At the r2SCAN level, an O atom (bonded to 2 In and 1 Ga; 3.16 Å from the defect) at an O vacancy holding two H (charge +2; as one H on metal and a hydroxyl; the missing O was bonded to 1 In, 1 Ga and 1 Zn; nearest metals Ga at 1.8 Å, In at 2.1 Å, Zn at 2.6 Å, Ga at 3.1 Å and Zn at 3.8 Å) in low-density amorphous InGaZnO4 (4.75 g/cm³) (remark: not checked against measurements; a learned potential made the glass; without the cell's charged background, about 0.2 eV higher per unit of positive charge; with the core hole its sign may differ) shows an initial-state O 1s binding-energy shift (relative to its element's mean in the defect-free film) of -0.09 eV and an initial-state O 1s binding-energy shift (relative to the same atom without the defect) of 0.03 eV.